{"compound": "low-density a-InGaZnO4 (ρ = 5.53 g/cm³)", "system": "Zn atom (neighbours O at 1.93, 1.99, 2.02 and 2.14 Å; nearest metal Zn at 2.71 Å; 3.87 Å from the defect) at an O vacancy holding one H (charge 0; as H on metal; the missing O was bonded to 2 In and 1 Ga; nearest metals Ga at 1.7 Å, In at 2.6 Å, Ga at 2.9 Å, Zn at 3.2 Å and Ga at 3.5 Å)", "method": "LAK on r2SCAN geometries", "remark": "a learned potential made the glass; it may ionize in a larger cell; this form is never the stable one in HSE06", "s contribution to the local spin moment in the PAW sphere [electrons]": 0.005, "p contribution to the atom's net spin in its projector augmented-wave (PAW) sphere [electrons]": 0.001, "atomic d spin population ρ_d within the PAW radius [electrons]": 0.003}